Calculations on FeNi2PdPt (P21/m, #11) with r²SCAN yield an avg. Bader charge (Fe) of 0.70 e, an avg. Bader charge (Ni) of 0.03 e, an avg. Bader charge (Pd) of -0.20 e and an avg. Bader charge (Pt) of -0.56 e.